Calculated properties

compound & case & functional & remark & result \\
\hline
Ge-centred dangling bond with Si₂Ge back-bonds near the SiO$_{2}$/Si$_{0.5}$Ge$_{0.5}$(001) interface with Si$_{0.5}$Ge$_{0.5}$ at its own relaxed lattice constant & 0.5 Å into the Si0.5Ge0.5 from interface 2, total charge 0, reaction: Ge• + H2O → Ge-OH + H & HSE06 hybrid DFT & one path at one site in one model; the released atom ends up bonded, not free; not checked against measurements & energy of the initial state relative to the neutral dangling bond alone and H2O in the gas 0.00 eV; energy of the transition state relative to the neutral dangling bond alone and H2O in the gas 1.27 eV; energy of the final state relative to the neutral dangling bond alone and H2O in the gas 0.38 eV \\
Ge-centred dangling bond with Si₂Ge back-bonds near the SiO$_{2}$/Si$_{0.75}$Ge$_{0.25}$(001) interface with Si$_{0.75}$Ge$_{0.25}$ at its own relaxed lattice constant & 1.4 Å into the Si0.75Ge0.25 from interface 1, total charge 0, reaction: Ge• + H2O → Ge-OH + H & r2SCAN+rVV10 & one path at one site in one model; the released atom ends up bonded, not free; not checked against measurements & energy of the initial state relative to the neutral dangling bond alone and H2O in the gas -0.13 eV \\